Simulation summary

crystal & space group & functional & result \\
\hline
trigonal magnesium indium sulfide Mg$_2$In$_2$S$_5$ & P3m1 & r2SCAN+rVV10 & shear modulus 20 GPa; Young's modulus 53 GPa \\
monoclinic KMgSbTe$_3$ & P2$_1$/m & r²SCAN & electronic permittivity by r2SCAN 8.37 \\
trigonal Ta-Fe-Al compound Ta$_3$Fe$_8$Al & P3m1 & r²SCAN & bulk modulus 184 GPa \\
tetragonal Zr-Zn-Ga compound Zr$_6$ZnGa & P4/mmm & r²SCAN & density 6.91 g/cm³; energy above competing phases 35 meV/atom; cohesive energy 5.05 eV/atom; states at Fermi level 0.89 per eV per atom \\